Computed values

- ScRhGe (space group P-62m), r2SCAN structure: r2SCAN + SOC + Boltzmann transport with a constant mean free path (remark: the same calculation in r2SCAN missed its lab check; the mean Hall coefficient's sign depends on the scattering that is assumed; so anisotropic that a polycrystal's value can lie far from the mean) ordinary R<sub>H</sub> (B ∥ a, B → 0, 295 K) 8.39 ×10⁻¹⁰ m³/C, ordinary Hall coefficient R<sub>0</sub> in the low-field limit (T = 295 K, H ∥ c, negative for electrons) -50.1 ×10⁻¹⁰ m³/C, direction-averaged ordinary low-field Hall coefficient R<sub>H</sub> at 295 K (negative for electrons) -11.1 ×10⁻¹⁰ m³/C
- one Pd adatom on free-standing monolayer 1H-MoS<sub>2</sub> with one Mo replaced by Re, where it lands: r2SCAN+rVV10 Bader charge of Pd 0.22 e, r<sub>min</sub>(Pd–S) 2.31 Å, r<sub>min</sub>(Pd–Mo) 2.79 Å
- pair of neutral V and In atoms in vacuum, lowest electronic state found, relative to the separate atoms: scalar-relativistic ωB97M-V (remark: not checked against measurements) potential energy of interaction with the atoms 0.6 Å apart 1036.0 eV, potential energy of interaction with the atoms 0.7 Å apart 588.7 eV, potential energy of interaction with the atoms 0.8 Å apart 355.9 eV, potential energy of interaction with the atoms 0.9 Å apart 226.7 eV, potential energy of interaction with the atoms 1 Å apart 149.5 eV, potential energy of interaction with the atoms 1.1 Å apart 100.6 eV
- pristine Cu(111), HfCl4 adsorbed on a full inhibitor layer of pyrrole (bound by pyrrole → C4H4N* + ½ H2; 4.0 per nm²), 1.48 nm² cell, gas at 10 Pa: transition-state theory on rev-vdW-DF2//r2SCAN+rVV10 (remark: not checked against measurements; the inhibitors move aside, over an unknown barrier; with estimated vibrations) log10 of the equilibrium fractional coverage by the intact molecule at 250 °C, ignoring reactions -4.6
- TiN(001)–amorphous HfO<sub>2</sub>–TiN(001) junction with O added at an areal density of 5.2 nm⁻², Hf atom (bonded to 6 O at 1.95 to 2.20 Å; bonded to the added O; 3.9 Å into the amorphous HfO2 from the electrode's outer plane) at interstitial O (4.3 Å into the amorphous HfO2 from the electrode's outer plane) in a stack: r²SCAN (remark: one small model of the interface; the stack has a lower, rebuilt form; includes a wider rearrangement of the stack; atoms move off their sites) q<sub>Bader</sub>(Hf) in the ground state 2.73 e, occupancy gain of the atom carrying the core hole (states within about ±1 eV of E<sub>F</sub>) 0.06
- Al(111) whose terrace holds 8.2 F atoms per nm², etch step *AlF2 + *F → AlF3(g) (the Al is an adatom, and takes F from the terrace), 1.10 nm² cell: RPBE//r2SCAN+rVV10 (remark: not checked against measurements; another form of the site takes a further ligand with no barrier; other bonds change too; the saddle may be that of another motion) ΔE‡ relative to the initial state 0.08 eV, effective barrier including desorption, defined as the largest rise from any state to a later state 1.04 eV
- the gas-phase ion-pair formation e⁻ + InHMeCl → InHMe⁺ + Cl⁻ + e⁻: B2GP-PLYP-D3(BJ)//ωB97X-D3(BJ) (remark: not checked against measurements) minimum energy thermochemically required for the reaction at 0 K 6.92 eV
- dissociation of FeBr(CO)<sub>2</sub> into Fe(CO)<sub>2</sub> and Br in the gas phase: PBE0-D3(BJ)//ωB97X-D3(BJ) (remark: not checked against measurements; the double hybrid and the other functionals disagree; a ground state's spin is unsure) bond cleavage energy at 0 K 3.70 eV
- alpha-titanium, point defect Mn<sub>Ti</sub>: RPBE (remark: the same calculation in PBEsol missed its lab check) relaxation volume -4.0 Å3, dE_f/dε for biaxial strain in the (001) plane, tension positive 33 meV/%, ∂E<sub>form</sub>/∂ε for [100] uniaxial loading with free lateral relaxation, tensile strain positive 10 meV/%
- aqueous cleavage of the Si-O bond of Si(OH)2-O in the ring Si(OH)2O(SiH2O)4 (a cluster model of SiO2) by water (helped by H3PO4), 3 further explicit waters, etchant at 1 mol/L, associative path: ωB97M-V/SMD//B3LYP-D4 (remark: this method missed its lab check) free energy of activation ΔG<sub>act</sub> (25 °C, max. rise from reactants or any prior minimum) 88.8 kJ mol⁻¹, common logarithm of the transition-state theory (TST) rate per bond per second in 1 molar etchant at 25 °C -2.8, dilute-limit log k at 25 °C (k = second-order Eyring rate constant per bond in M⁻¹ s⁻¹) -2.8
- gas-phase reaction MoI4 → MoI3 + I: PBE0-D3(BJ) (remark: not checked against measurements) heat of reaction, ΔH, at 298 K 221.4 kJ mol⁻¹, entropy of reaction at 298 K and 1 bar 145 J/(mol K)
- gaseous RuCp(SiH3)(CO)2, name: dicarbonyl(cyclopentadienyl)(silyl)ruthenium: binary-encounter-Bethe (BEB) theory on Hartree-Fock orbitals with an ωB97M-V threshold (remark: not checked against measurements; Hartree-Fock's electronic state may differ from DFT's) total electron-impact ionization cross section at the peak 23.8 Å², energy of the electron-impact ionisation cross-section maximum 80 eV
- gallium nitride (space group P6<sub>3</sub>mc), Si_Ga at an (a+c)-type threading mixed dislocation, Burgers vector 1/3⟨11-23⟩, line along [0001], glide plane (1-100), lowest core structure found, one defect per 10.4 Å of line: dielectric-dependent r2SCAN hybrid on r2SCAN geometries (remark: the same calculation in r2SCAN missed its lab check in Si; the core shifts or is rebuilt, so it depends on the defects' spacing; may not be converged with the cell's size) defect–dislocation binding energy for q = +1, positive for attraction 1.17 eV
- gaseous In(PH3), name: (phosphine)indium: ωB97M-V//ωB97X-D3(BJ) In 5p AO contribution to the ionized MO (vertical ionization) 82 %, H 1s AO contribution to the ionized MO (vertical ionization) 5 %, ionized-orbital character not attributable to occupied free-atom shells (vertical ionization) 10 %, RMS radius of the vertically ionized orbital 2.2 Å
- polar orthorhombic (Pca21) HfO2 with Ce on 6.25% of the cation sites, (111) film at +1% biaxial strain, one quasi-random Hf30Ce2O64 cell, uniform polarization reversal with the polar and spacer layers swapping roles: HSE06 on r2SCAN+rVV10 geometries (remark: another path to the same state is lower) calculated bandgap energy (at the transition state) 4.18 eV
- amorphous InGaZnO<sub>4</sub> cooled from the melt at 3 K/ps, Ga atom (bonded to 4 O; 3.90 Å from the defect) at interstitial H (charge -1; as a hydroxyl; nearest metals Ga at 2.5 Å, Zn at 2.5 Å, In at 2.6 Å, In at 2.6 Å and Zn at 3.3 Å): r²SCAN (remark: such values missed their lab check; a learned potential made the glass; it may ionize in a larger cell; metals trap two of the electrons, and in HSE06 such forms are almost never as stable as charge +1) NQCC C_Q for Ga-71 18.0 MHz, asymmetry η<sub>Q</sub> of the quadrupole coupling tensor 0.83
- the gas-phase reaction AlH2(SMe) → AlH2 + SMe: a collision-limit estimate on CCSD(T)//PBE0-D3(BJ) (remark: not checked against measurements) log10 of the upper limit to the high-pressure-limit rate constant (s⁻¹) at 200 °C -23.9, log10 of the upper limit to the high-pressure-limit rate constant (s⁻¹) at 300 °C -16.7, log10 of the upper limit to the high-pressure-limit rate constant (s⁻¹) at 400 °C -11.6
- gaseous MoOCl(NEt2), name: chloro(diethylamido)oxomolybdenum: B2GP-PLYP-D3(BJ)//ωB97X-D3(BJ) (remark: not checked against measurements; a ground state's spin is unsure) first vertical ionization energy 8.03 eV, EA_v 0.95 eV, adiabatic electron affinity 1.27 eV
- the gas-phase protolysis RuCp2 + N2H4 → Ru(NH2NH)Cp + CpH: ωB97X-D3(BJ) activation entropy at 298 K and 1 bar relative to the separated reactants on the singlet surface -157.9 J/(mol K), ΔZPE‡ (singlet, relative to separated reactants) -9.6 kJ mol⁻¹
- Si (space group Fd-3m), recoiling Si atom, bonded to 4 Si, 144-atom cell at 0 K, kicked along [-1 -0.52 -0.09], 43° from pointing at a bonded neighbour, on a line that passes 1.2 Å from the Si atom 3.7 Å ahead: r2SCAN molecular dynamics (remark: not checked against measurements; may be too low, as the damage wasn't relaxed; from the kinematics of one head-on collision with a free atom) threshold Xe ion energy for any lasting displacement damage 58.9 eV, knock-on threshold E<sub>th</sub> (incident electron energy, any stable defect) 331 keV
- amorphous In-Ga-Zn oxide (In:Ga:Zn = 3:1:1), O atom (bonded to 2 Ga and 1 Zn; 3.48 Å from the defect) at an O vacancy holding one H (charge +1; as H on metal; the missing O was bonded to 2 In and 2 Zn; nearest metals Zn at 1.8 Å, In at 2.2 Å, Zn at 2.6 Å, In at 3.1 Å and Ga at 3.1 Å): HSE06 on r2SCAN geometries (remark: such values missed their lab check; a learned potential made the glass) ¹⁷O quadrupole coupling C_Q (eQV_zz/h) 5.17 MHz
- dried amorphous SiO2, with strained, exposed Si and 1.4 free OH per nm², C atom (in CHO2; bonded to H and 2 O) of reacted HCOOH (split into CHO2 (on Si) and H (on O)), coverage 0.69 per nm²: r2SCAN on r2SCAN+rVV10 geometries (remark: one small patch, and a learned potential made the glass; the surface is metastable, as it has a lower form; other products may be lower; less sure, as electrons probably drifted into a level that the hole pulls down) final-state Bader charge of C, including the core-hole charge 0.53 e, Bader electron gain ΔN of the adsorbate in response to core ionization (overestimates the transferred charge) 0.18
- a-HfO<sub>2</sub> (6.7 OH/nm²), methoxo(methyl)bis(methylcyclopentadienyl)hafnium adsorbed on a full inhibitor layer of butanethiol (bound by BuSH + OH* → C4H9S* + H2O; 3.3 per nm²), 1.19 nm² cell: HSE06-D3(BJ)//r2SCAN+rVV10 (remark: not checked against measurements; one patch of a glass that a learned potential made) molecular adsorption energy, E(surface + molecule) − E(surface) − E(molecule) -1.09 eV
- AlCl3···(CH3)3CNH2 reactant complex on the gas-phase protonolysis pathway to Al((CH3)3CNH)Cl2 + HCl, singlet: ωB97X-D3(BJ) Al-Cl bond length (bond that breaks during the reaction) 2.12 Å, Mayer bond order for the aluminum–chlorine bond that undergoes cleavage in the reaction 1.13, H-N bond length (bond that breaks during the reaction) 1.02 Å, Mayer bond order for the hydrogen–nitrogen bond that undergoes cleavage in the reaction 0.94, d(Al–N) for the bond formed by the reaction 1.99 Å, Mayer bond order of the Al–N bond formed in the reaction 0.64